Calculations on Ta5Sc in Cmmm with r2SCAN yield a N(E) within ~0.2 eV of E_F of 1.369 states/eV per atom.
With r2SCAN, we obtain for AgAuPdSr in I-4m2 (on the lattice of CaPdAuAg) a N(E) within ~0.2 eV of E_F of 0.228 states/eV per atom, a mean magnitude of the group velocity on the Fermi surface of 8.942 10⁵ m/s, a Drude ħω_p (rms average over x, y and z) of 5.142 eV, a Drude ħω_p (ab-plane component) of 5.212 eV, a Drude ħω_p (c-axis component) of 4.999 eV and a mean ρ_0 × λ over crystal directions of 17.23 10⁻¹⁶ Ω m².
With r2SCAN+D3(BJ)-ATM+SOC, we obtain for ZrTaCN in Pmm2 a N(E) within ~0.2 eV of E_F of 0.228 states/eV per atom.
With r2SCAN+rVV10, we obtain for Al4N3P in P3m1 (at 6 GPa) a N(E) within ~0.2 eV of E_F of 0.036 states/eV per atom.